Calculated properties

With optPBE-vdW, we obtain for neutral manganese on the gold site in Mn2AuS4 [Fd-3m] (28 atoms per supercell) an average DOS within approximately ±0.4 eV of the Fermi level of 0.598 states/eV per atom, a spin polarisation near the Fermi level of -65.60 %, a total spin magnetic moment of the cell of 23.62 Bohr magnetons and a largest on-site spin moment of 3.668 Bohr magnetons. With LDA, we obtain for ordered Mo0.5W0.5PdPt [Pmm2] an average DOS within approximately ±0.4 eV of the Fermi level of 0.594 states/eV per atom. Calculations on neutral copper on the scandium site (site 1 of 4) in Sc8PdCu2 [C2/m] (33 atoms per supercell) with PBEsol yield an average DOS within approximately ±0.4 eV of the Fermi level of 0.971 states/eV per atom. With PBEsol, we obtain for Co substituting for Ru in RuIr2Cu2Al4 [C2] (1 in 4) an average DOS within approximately ±0.4 eV of the Fermi level of 0.672 states/eV per atom, a spin polarisation near the Fermi level of -1.36 %, a total spin magnetic moment of the cell of 0.621 Bohr magnetons and a largest on-site spin moment of 0.305 Bohr magnetons. With BEEF-vdW, we obtain for La2Ag4ZnGa3 [P-4m2] an average DOS within approximately ±0.4 eV of the Fermi level of 0.676 states/eV per atom. With HSE06, we obtain for a neutral La-on-Ir antisite in La8Ir3Te4Se [R-3m] (32-atom cell) an average DOS within approximately ±0.4 eV of the Fermi level of 0.570 states/eV per atom. Calculations on rhenium on the manganese site in W2MnB2 [P4/mbm] (1/6 substitution) with PBEsol (remark: not the ground state) yield an average DOS within approximately ±0.4 eV of the Fermi level of 0.504 states/eV per atom, a spin polarisation near the Fermi level of 8.69 %, a total spin magnetic moment of the cell of 9.409 Bohr magnetons and a largest on-site spin moment of 1.741 Bohr magnetons. Calculations on titanium on the hafnium site in HfRuNiZn [Pmmm] (Ti doping level: 12.5%) with LDA yield an average DOS within approximately ±0.4 eV of the Fermi level of 0.283 states/eV per atom. With r2SCAN+D3(BJ), we obtain for neutral platinum on the palladium site (site 7 of 7) in Pt3Pd13 [Amm2] (32 atoms per supercell) an average DOS within approximately ±0.4 eV of the Fermi level of 1.603 states/eV per atom. With mBEEF, we obtain for Zr4Ag3Pd5Sn4 [P-43m] an average DOS within approximately ±0.4 eV of the Fermi level of 0.311 states/eV per atom. With PBEsol, we obtain for neutral iridium on the yttrium site (5-fold site) in Y5Ir3 [Cc] (32 atoms per supercell) an average DOS within approximately ±0.4 eV of the Fermi level of 0.622 states/eV per atom. Calculations on Na substituting for Au in Au [Im-3m] (1 in 32) with BEEF-vdW yield an average DOS within approximately ±0.4 eV of the Fermi level of 0.275 states/eV per atom. With HSE06, we obtain for silver on the magnesium site (next to 2 Cu, 2 La and 8 Mg) in Mg4LaCu [P-62m] (1/24 substitution) an average DOS within approximately ±0.4 eV of the Fermi level of 0.520 states/eV per atom. With HSE06, we obtain for neutral silver on the palladium site (12-fold site) in Pd5Ag2Te [I4mm] (32 atoms per supercell) an average DOS within approximately ±0.4 eV of the Fermi level of 0.292 states/eV per atom. With r2SCAN+SOC, we obtain for the neutral aluminum vacancy (site 1 of 2) in Ba2Al3 [P-1] (30 atoms per supercell) an average DOS within approximately ±0.4 eV of the Fermi level of 0.561 states/eV per atom. With mBEEF, we obtain for the neutral gold vacancy (next to 6 Au, 2 Ga and 6 Mg) in Mg5Au6Ga [C2/m] (24 atoms per supercell) (remark: doubtful) an average DOS within approximately ±0.4 eV of the Fermi level of 0.321 states/eV per atom. Calculations on a neutral Y-on-La antisite in La2YPt4Ga3 [C222] (30-atom cell) with PBEsol yield an average DOS within approximately ±0.4 eV of the Fermi level of 0.637 states/eV per atom. With r2SCAN+rVV10, we obtain for CaScNi2Al4 [Amm2] an average DOS within approximately ±0.4 eV of the Fermi level of 0.456 states/eV per atom. With SCAN+rVV10, we obtain for a neutral aluminum interstitial in LaCu4Al8 [Immm] (26 atoms per supercell) an average DOS within approximately ±0.4 eV of the Fermi level of 0.340 states/eV per atom. With SCAN+rVV10, we obtain for aluminum on the indium site in Ni3InN [Pm-3m] (1/8 substitution) an average DOS within approximately ±0.4 eV of the Fermi level of 0.371 states/eV per atom. Calculations on antimony on the tellurium site (site 2 of 3) in a sheet of Hf2TaS3Te3 (1/9 substitution) with HSE12s yield an average DOS within approximately ±0.4 eV of the Fermi level of 0.300 states/eV per atom. Calculations on Ca6AgGa5 [Cmmm] with HSE06 yield an average DOS within approximately ±0.4 eV of the Fermi level of 0.389 states/eV per atom. Calculations on NiV2Se6 [C2/m] with r2SCAN+SOC yield an average DOS within approximately ±0.4 eV of the Fermi level of 0.305 states/eV per atom. Calculations on a neutral Pd vacancy (site 2 of 3) in La2Pd4Sb3As [P-4m2] (30-atom cell) with HSE06 yield an average DOS within approximately ±0.4 eV of the Fermi level of 0.313 states/eV per atom.